Task: estimate the PBEsol on r2SCAN+rVV10 geometries result for a free-standing (101) film of 6 cation layers cut from tetragonal (P42/nmc) ZrO2 (indexed on a 3.6 × 3.6 × 5.2 Å cell, bare, doped with 2 Sc for Zr and 1 O vacancy per 45 Å² cell, dopants in the middle layers) (remark: not checked against measurements; the doped film is only metastable; includes a rearrangement of a face).
Answer: Sc substitution energy, bixbyite-structure Sc₂O₃ consumed and monoclinic ZrO₂ produced 0.449 eV per Sc and size of the change in the vacuum-level discontinuity caused by doping 0.33 eV

Q: What does one-shot HSE06 on r2SCAN+rVV10 orbitals and geometries give for a free-standing (0001) film of 6 cation layers cut from hexagonal (P-3m1) La₂O₃ (indexed on a 3.9 × 3.9 × 6.1 Å cell, 2×2 cell, bare, doped with 1 Sc for La per 53 Å² cell, dopants in the outermost cation layer) (remark: not checked against measurements; includes a lasting rearrangement of the host)?
A: The solution energy (taking up bixbyite Sc2O3 and giving off hexagonal La2O3) is 0.744 eV per Sc.

Q: What does r2SCAN+rVV10 give for an m-Hf₀.₅Zr₀.₅O₂ (1̄11) slab in vacuum (P21/c, 6 cation layers) (Hf and Zr in alternate planes, bare, doped with 2 Sc for Hf and 1 O vacancy per 44 Å² cell, dopants in the outermost cation layer) (remark: not checked against measurements)?
A: The Sc substitution energy, bixbyite-structure Sc₂O₃ consumed and monoclinic HfO₂ produced is 0.033 eV per Sc and the change in vacuum-level offset upon doping (face nearer the dopants minus far face) is -0.82 eV.